Simulation summary

We ran transition-state theory on PBEsol with r²SCAN+rVV10's prefactor on a single Cu adatom at a B step (with a triangular microfacet), with Mg in every second site of its edge, of Cu(111) (remark: the same calculation in r2SCAN+rVV10 missed its lab check on barriers; the adatom is metastable, as it's lower once it enters or rearranges the surface; the added element's arrangement is assumed; the prefactor is assumed, and may be tenfold off) and found that its rate per path of descending the step by exchange (25 °C) is 3e+09 s⁻¹, its rate per path of descending the step by exchange (100 °C) is 1.1e+10 s⁻¹ and its rate per path of descending the step by exchange (250 °C) is 5e+10 s⁻¹. When the reaction SiH3Cl → SiH3* + Cl* on dried amorphous SiO2, with strained, exposed Si and 1.4 free OH per nm² (1.45 nm² cell, gas at 10 Pa) is calculated with transition-state theory on r²SCAN+rVV10 (remark: this method missed its lab check on sticking probabilities; one patch of a glass that a learned potential made; the slab has a lower form), the Arrhenius activation energy of the reaction from the adsorbed state (250 °C) is 0.62 eV, the log10 of the prefactor of the reaction from the adsorbed state in s⁻¹ (250 °C) is 11.9, the log10 of the rate constant of the reaction from the adsorbed state in s⁻¹ (250 °C) is 6.0, the log10 of the reverse rate constant in s⁻¹ (250 °C) is -17.5 and the log10 of the reaction probability per collision (250 °C) is -6.2. We ran ωB97X-D3(BJ) on an intermediate in the gas-phase exchange of ligands between MoCl4 and AlI3 to give MoCl3I and AlClI2 (S = 1, with both the original and the newly formed bonds) and found that its entropy at 298 K and 1 bar relative to the separated reactants is -166.3 J/(mol K), its total Hirshfeld charge on the first reactant's atoms is -0.04 e and its net spin population on the first reactant's atoms is 1.96. We ran PBEsol on HSE06 geometries on H in an interstitial position complexed with a Si vacancy defect in 3C-silicon carbide (space group F-43m) (3C polytype, charge 0, spin 3/2, about C3v symmetry, nucleus: Si with 4 C at 1.85 to 1.89 Å, 1.85 Å from the atom with the most spin, mean of 6 alike) (remark: a state with opposed spins is lower; not HSE06's ground state; the isotropic part lacks core polarization) and found that its isotropic ²⁹Si hyperfine coupling a is 8.19 MHz and its axial ²⁹Si hyperfine coupling b (A∥ = a + 2b) is 0.09 MHz.